First-principles data

Compound  Symmetry  Theory  Result
Ta<sub>2</sub>W<sub>3</sub>  R-3m  PBEsol  ρ<sub>calc</sub> 18.55 g/cc; mean nearest-neighbour distance 2.740 Å; lattice parameter a 4.508 Å; c-axis length 13.94 Å; average nearest-neighbor distance at the 8-coordinate Ta site 2.787 Å
ordered W<sub>0.5</sub>Mo<sub>0.5</sub>Si<sub>2</sub>  P4/mmm  rSCAN  near-Fermi-level density of states (DOS, window half-width ≈ 0.2 eV) 0.072 states/eV per atom